Calculated properties

GW (G0W0 from HSE06) predicts that brownmillerite-type In2Sr2O5 has a calculated band gap of 3.2 eV.
GW (G0W0 from r2SCAN) predicts that KC4H4O5N2SF·H2O (space group P-1) has a calculated band gap of 7.8 eV.
HSE predicts that BeCaO2 (space group P3_121) has a calculated band gap of 6.9 eV.
HSE gives La3PN5 (space group P3m1) a calculated band gap of 1.9 eV.
r2SCAN+rVV10 predicts that ordered CdSe0.875S0.125 (space group F-43m) has a calculated band gap of 1.1 eV.
HSE gives BaAs2 (space group Pc) a calculated band gap of 0.9 eV.
HSE predicts that monoclinic YLiO2 (space group P2_1/c) has a calculated band gap of 5.8 eV.
r2SCANh predicts that anti-Ruddlesden–Popper Ca4As2O (space group I4/mmm) has a calculated band gap of 2.1 eV.
HSE gives baghdadite (ZrCa3Si2O9) a calculated band gap of 6.3 eV.
HSE predicts that AsSCl (space group P2_1/c) has a calculated band gap of 3.0 eV.
HSE predicts that RhFeCa3O6 (space group R-3c) has a calculated band gap of 2.8 eV.
r²SCAN predicts that B6O (space group Cmcm) has a calculated band gap of 2.1 eV.
Measurements on Cs2O (R-3m) find a band gap of 2.0 eV (approximate). HSE predicts that Cs2O (space group Fm-3m) has a calculated band gap of 2.8 eV.
r²SCAN predicts that MoHoB4 (space group Pbam) (remark: 4f levels left out) has a calculated band gap of 0.3 eV.
HSE predicts that merwinite (tricalcium magnesium disilicate) has a calculated band gap of 6.8 eV.
r²SCAN gives B19 CdAu (space group Pmma) a calculated band gap of 0.0 eV.